{"compound": "CH2CH* → C2H2* + H* on Ru(10-11)", "method": "RPBE//rev-vdW-DF2", "remark": "not checked against measurements", "reaction energy with each species adsorbed separately [eV]": -0.54}
{"compound": "CHCHCHCHCCC* → CCHCHCHCCC* + H* on Mo(110)", "method": "RPBE//rev-vdW-DF2", "remark": "not checked against measurements", "reaction energy with each species adsorbed separately [eV]": -0.44}